CrPaGe2O8 in I-4m2; r2SCAN+U shifted to the HSE06 gap; onset of direct absorption at 1 per μm: 3.14 eV; theoretical onset above band gap: 0.05 eV; onset of direct absorption at 10 per μm: 3.22 eV; direct absorption at 589 nm: 0.00 per μm; efficiency of an ideal solar cell 0.5 μm thick by direct absorption: 3.0 %
α-thorium tetrachloride; r2SCAN+rVV10 shifted to the HSE06 gap; onset of direct absorption at 1 per μm: 5.52 eV; theoretical onset above band gap: 0.12 eV; onset of direct absorption at 10 per μm: 5.66 eV; direct absorption at 589 nm: 0.00 per μm; efficiency of an ideal solar cell 0.5 μm thick by direct absorption: 0.0 %
bismuth magnesium titanate (Bi2MgTiO6) in P2_1/c; r2SCAN shifted to the HSE06 gap; onset of direct absorption at 1 per μm: 3.75 eV; theoretical onset above band gap: 0.36 eV; onset of direct absorption at 10 per μm: 3.93 eV; direct absorption at 589 nm: 0.00 per μm; efficiency of an ideal solar cell 0.5 μm thick by direct absorption: 0.6 %
TlFe(PO4)2 in I-4m2; r2SCAN+U shifted to the HSE06 gap; onset of direct absorption at 1 per μm: 3.49 eV; theoretical onset above band gap: 0.13 eV; onset of direct absorption at 10 per μm: 3.64 eV; direct absorption at 589 nm: 0.00 per μm; efficiency of an ideal solar cell 0.5 μm thick by direct absorption: 1.3 %
Sr3Al2N4 in C2/c; r2SCAN shifted to the HSE06 gap; onset of direct absorption at 1 per μm: 3.39 eV; theoretical onset above band gap: 0.22 eV; onset of direct absorption at 10 per μm: 3.91 eV; direct absorption at 589 nm: 0.00 per μm; efficiency of an ideal solar cell 0.5 μm thick by direct absorption: 1.8 %
Tl2Pb3Br8 in C2/m; r2SCAN shifted to the HSE06 gap + SOC; onset of direct absorption at 1 per μm: 3.01 eV; theoretical onset above band gap: 0.05 eV; onset of direct absorption at 10 per μm: 3.51 eV; direct absorption at 589 nm: 0.00 per μm; efficiency of an ideal solar cell 0.5 μm thick by direct absorption: 4.4 %
barium chlorovanadate (Ba5V3O12Cl) in P6_3/m; r2SCAN shifted to the HSE06 gap; onset of direct absorption at 1 per μm: 5.69 eV; theoretical onset above band gap: 0.07 eV; onset of direct absorption at 10 per μm: 5.77 eV; direct absorption at 589 nm: 0.00 per μm; efficiency of an ideal solar cell 0.5 μm thick by direct absorption: 0.0 %
UNbO5 in P222_1; r2SCAN+U shifted to the HSE06 gap; onset of direct absorption at 1 per μm: 3.68 eV; theoretical onset above band gap: 0.56 eV; onset of direct absorption at 10 per μm: 4.56 eV; direct absorption at 589 nm: 0.00 per μm; efficiency of an ideal solar cell 0.5 μm thick by direct absorption: 0.6 %
PbCdZnF6 in P-31c; r2SCAN shifted to the HSE06 gap; onset of direct absorption at 1 per μm: 5.66 eV; theoretical onset above band gap: 0.49 eV; onset of direct absorption at 10 per μm: 6.01 eV; direct absorption at 589 nm: 0.00 per μm; efficiency of an ideal solar cell 0.5 μm thick by direct absorption: 0.0 %
calcium selenite (CaSeO3) in P2_1/c; r2SCAN shifted to the HSE06 gap; onset of direct absorption at 1 per μm: 6.08 eV; theoretical onset above band gap: 0.26 eV; onset of direct absorption at 10 per μm: 6.14 eV; direct absorption at 589 nm: 0.00 per μm; efficiency of an ideal solar cell 0.5 μm thick by direct absorption: 0.0 %
C24H28B2N4Ni in P-1; r2SCAN+rVV10 shifted to the HSE06 gap; onset of direct absorption at 1 per μm: 4.18 eV; theoretical onset above band gap: 0.08 eV; onset of direct absorption at 10 per μm: 4.89 eV; direct absorption at 589 nm: 0.00 per μm; efficiency of an ideal solar cell 0.5 μm thick by direct absorption: 0.0 %
Tb2Co(SO4)2(TeO3)2 in P-1; r2SCAN+U shifted to the HSE06 gap (remark: 4f levels left out); onset of direct absorption at 1 per μm: 5.20 eV; theoretical onset above band gap: 0.46 eV; onset of direct absorption at 10 per μm: 6.05 eV; direct absorption at 589 nm: 0.00 per μm; efficiency of an ideal solar cell 0.5 μm thick by direct absorption: 0.0 %
K3AgMn2Cl8 in P-3m1; r2SCAN+U+rVV10 shifted to the HSE06 gap; onset of direct absorption at 1 per μm: 4.98 eV; theoretical onset above band gap: 0.79 eV; onset of direct absorption at 10 per μm: 5.56 eV; direct absorption at 589 nm: 0.00 per μm; efficiency of an ideal solar cell 0.5 μm thick by direct absorption: 0.0 %
K2(NH3)H2 in Cm; r2SCAN+rVV10 shifted to the HSE06 gap; onset of direct absorption at 1 per μm: 4.59 eV; theoretical onset above band gap: 0.06 eV; onset of direct absorption at 10 per μm: 4.88 eV; direct absorption at 589 nm: 0.00 per μm; efficiency of an ideal solar cell 0.5 μm thick by direct absorption: 0.0 %
Ca(H2PO4)2·H2O in P-1; r2SCAN+rVV10 shifted to the HSE06 gap; onset of direct absorption at 1 per μm: 8.51 eV; theoretical onset above band gap: 0.98 eV; onset of direct absorption at 10 per μm: 9.44 eV; direct absorption at 589 nm: 0.00 per μm; efficiency of an ideal solar cell 0.5 μm thick by direct absorption: 0.0 %
CrSn(BO3)2 in P-1; r2SCAN+U shifted to the HSE06 gap; onset of direct absorption at 1 per μm: 3.15 eV; theoretical onset above band gap: 0.32 eV; onset of direct absorption at 10 per μm: 6.44 eV; direct absorption at 589 nm: 0.00 per μm; efficiency of an ideal solar cell 0.5 μm thick by direct absorption: 3.3 %